First-principles data

formula; case; theory; remark; result
isolated system of one neutral potassium atom and one neutral vanadium atom; lowest electronic state found, head-on collision, by centre-of-mass energy; scalar-relativistic Hartree-Fock; not checked against measurements; minimum internuclear distance at a collision energy of 3000 eV 0.3198 Å
isolated system of one neutral aluminum atom and one neutral argon atom; lowest electronic state found, head-on collision, by centre-of-mass energy; scalar-relativistic PBE0; not checked against measurements; "minimum internuclear distance at a collision energy of 1000 eV 0.4199 Å; minimum internuclear distance at a collision energy of 3000 eV 0.2545 Å"
isolated system of one neutral cobalt atom and one neutral osmium atom; lowest electronic state found, head-on collision, by centre-of-mass energy; scalar-relativistic CCSD(T); "not checked against measurements; lacks spin-orbit coupling, which matters here; less sure, as one determinant describes the pair poorly"; "minimum internuclear distance at a collision energy of 1 eV 1.731 Å; minimum internuclear distance at a collision energy of 3 eV 1.651 Å"
an isolated pair of neutral Br and Pd atoms; lowest electronic state found, head-on collision, by centre-of-mass energy; scalar-relativistic CCSD(T); not checked against measurements; minimum internuclear distance at a collision energy of 1000 eV 0.649 Å
isolated system of one neutral barium atom and one neutral iridium atom; lowest electronic state found, head-on collision, by centre-of-mass energy; scalar-relativistic MP2; not checked against measurements; minimum internuclear distance at a collision energy of 300 eV 1.022 Å
isolated system of one neutral krypton atom and one neutral silver atom; lowest electronic state found, head-on collision, by centre-of-mass energy; scalar-relativistic LDA; not checked against measurements; "minimum internuclear distance at a collision energy of 1000 eV 0.663 Å; minimum internuclear distance at a collision energy of 3000 eV 0.4702 Å"
isolated system of one neutral cobalt atom and one neutral rubidium atom; lowest electronic state found, head-on collision, by centre-of-mass energy; scalar-relativistic r²SCAN; "not checked against measurements; r2SCAN's free Co atom has a configuration that isn't the lowest in CCSD(T)"; "minimum internuclear distance at a collision energy of 1 eV 1.924 Å; minimum internuclear distance at a collision energy of 3 eV 1.741 Å; minimum internuclear distance at a collision energy of 10 eV 1.497 Å; minimum internuclear distance at a collision energy of 30 eV 1.263 Å; minimum internuclear distance at a collision energy of 100 eV 1.009 Å"
isolated system of one neutral iridium atom and one neutral lead atom; lowest electronic state found, head-on collision, by centre-of-mass energy; scalar-relativistic CCSD(T); "not checked against measurements; lacks spin-orbit coupling, which matters here"; "minimum internuclear distance at a collision energy of 1 eV 1.979 Å; minimum internuclear distance at a collision energy of 3 eV 1.913 Å; minimum internuclear distance at a collision energy of 10 eV 1.770 Å; minimum internuclear distance at a collision energy of 30 eV 1.568 Å; minimum internuclear distance at a collision energy of 100 eV 1.304 Å"
isolated system of one neutral zinc atom and one neutral palladium atom; lowest electronic state found, head-on collision, by centre-of-mass energy; scalar-relativistic MP2; not checked against measurements; minimum internuclear distance at a collision energy of 1000 eV 0.615 Å
isolated system of one neutral arsenic atom and one neutral gold atom; lowest electronic state found, head-on collision, by centre-of-mass energy; scalar-relativistic PBE0; not checked against measurements; "minimum internuclear distance at a collision energy of 1000 eV 0.684 Å; minimum internuclear distance at a collision energy of 3000 eV 0.505 Å"
isolated system of one neutral sodium atom and one neutral copper atom; lowest electronic state found, head-on collision, by centre-of-mass energy; scalar-relativistic CCSD(T); "not checked against measurements; less sure, as one determinant describes the pair poorly"; minimum internuclear distance at a collision energy of 30 eV 1.100 Å
isolated system of one neutral lithium atom and one neutral neon atom; lowest electronic state found, head-on collision, by centre-of-mass energy; scalar-relativistic ωB97M-V; not checked against measurements; "minimum internuclear distance at a collision energy of 1000 eV 0.1731 Å; minimum internuclear distance at a collision energy of 3000 eV 0.0871 Å"
isolated system of one neutral arsenic atom and one neutral cadmium atom; lowest electronic state found, head-on collision, by centre-of-mass energy; scalar-relativistic ωB97M-V; not checked against measurements; "minimum internuclear distance at a collision energy of 1000 eV 0.645 Å; minimum internuclear distance at a collision energy of 3000 eV 0.4622 Å"
isolated system of one neutral antimony atom and one neutral barium atom; lowest electronic state found, head-on collision, by centre-of-mass energy; scalar-relativistic Hartree-Fock; not checked against measurements; minimum internuclear distance at a collision energy of 3000 eV 0.537 Å
isolated system of one neutral beryllium atom and one neutral gold atom; lowest electronic state found, head-on collision, by centre-of-mass energy; scalar-relativistic Hartree-Fock; not checked against measurements; "minimum internuclear distance at a collision energy of 1000 eV 0.3971 Å; minimum internuclear distance at a collision energy of 3000 eV 0.254 Å"
isolated system of one neutral fluorine atom and one neutral tungsten atom; lowest electronic state found, head-on collision, by centre-of-mass energy; scalar-relativistic CCSD(T); not checked against measurements; "minimum internuclear distance at a collision energy of 300 eV 0.693 Å; minimum internuclear distance at a collision energy of 1000 eV 0.4944 Å; minimum internuclear distance at a collision energy of 3000 eV 0.338 Å"
isolated system of one neutral phosphorus atom and one neutral rubidium atom; lowest electronic state found, head-on collision, by centre-of-mass energy; scalar-relativistic MP2; not checked against measurements; "minimum internuclear distance at a collision energy of 1000 eV 0.521 Å; minimum internuclear distance at a collision energy of 3000 eV 0.343 Å"
an isolated pair of neutral Mo and Re atoms; lowest electronic state found, head-on collision, by centre-of-mass energy; scalar-relativistic MP2; not checked against measurements; "minimum internuclear distance at a collision energy of 300 eV 0.939 Å; minimum internuclear distance at a collision energy of 1000 eV 0.713 Å; minimum internuclear distance at a collision energy of 3000 eV 0.525 Å"
isolated system of one neutral sodium atom and one neutral ruthenium atom; lowest electronic state found, head-on collision, by centre-of-mass energy; scalar-relativistic r²SCAN; not checked against measurements; "minimum internuclear distance at a collision energy of 1000 eV 0.4926 Å; minimum internuclear distance at a collision energy of 3000 eV 0.3241 Å"
isolated system of one neutral boron atom and one neutral potassium atom; lowest electronic state found, head-on collision, by centre-of-mass energy; scalar-relativistic ωB97M-V; not checked against measurements; "minimum internuclear distance at a collision energy of 1000 eV 0.2993 Å; minimum internuclear distance at a collision energy of 3000 eV 0.1717 Å"
isolated system of one neutral selenium atom and one neutral platinum atom; lowest electronic state found, head-on collision, by centre-of-mass energy; scalar-relativistic PBE0; "not checked against measurements; lacks spin-orbit coupling, which matters here"; "minimum internuclear distance at a collision energy of 1 eV 1.738 Å; minimum internuclear distance at a collision energy of 3 eV 1.684 Å; minimum internuclear distance at a collision energy of 10 eV 1.563 Å; minimum internuclear distance at a collision energy of 30 eV 1.389 Å; minimum internuclear distance at a collision energy of 100 eV 1.154 Å"
isolated system of one neutral lithium atom and one neutral vanadium atom; lowest electronic state found, head-on collision, by centre-of-mass energy; scalar-relativistic CCSD(T); not checked against measurements; minimum internuclear distance at a collision energy of 3000 eV 0.1415 Å
isolated system of one neutral bromine atom and one neutral rhodium atom; lowest electronic state found, head-on collision, by centre-of-mass energy; scalar-relativistic ωB97M-V; not checked against measurements; "minimum internuclear distance at a collision energy of 1 eV 1.797 Å; minimum internuclear distance at a collision energy of 3 eV 1.722 Å; minimum internuclear distance at a collision energy of 10 eV 1.569 Å; minimum internuclear distance at a collision energy of 30 eV 1.369 Å; minimum internuclear distance at a collision energy of 100 eV 1.121 Å; minimum internuclear distance at a collision energy of 300 eV 0.892 Å"
isolated system of one neutral scandium atom and one neutral bismuth atom; lowest electronic state found, head-on collision, by centre-of-mass energy; scalar-relativistic PBE0; not checked against measurements; "minimum internuclear distance at a collision energy of 300 eV 0.903 Å; minimum internuclear distance at a collision energy of 1000 eV 0.652 Å; minimum internuclear distance at a collision energy of 3000 eV 0.461 Å"